r²SCAN predicts that a Cl interstitial (Cl(i)) in InN has a Bader charge of the Cl atom in charge state +1 of -0.25 e.

r²SCAN gives a Cl interstitial (Cl(i)) in ferroelectric LiNbO3 (#161) a Bader charge of the Cl atom in charge state -1 of -0.65 e.

r2SCAN+rVV10 predicts that a Cl interstitial (Cl(i)) in monoclinic As2Se3 has a Bader charge of the Cl atom in charge state +1 of -0.45 e and a Bader charge of the Cl atom in charge state -1 of -0.59 e.

r²SCAN gives interstitial Cl in FeSi-type RuSi (P213) a Bader charge of the Cl atom in charge state +1 of -0.89 e.

r²SCAN gives a Cl interstitial (Cl(i)) in cubic SrTiO3 (remark: the guest may have taken a host atom's site) a Bader charge of the Cl atom in charge state +1 of -0.71 e and a Bader charge of the Cl atom in charge state -1 of -0.71 e.

r²SCAN gives a Cl interstitial (Cl(i)) in wurtzite BeO a Bader charge of the Cl atom in charge state +2 of 0.45 e.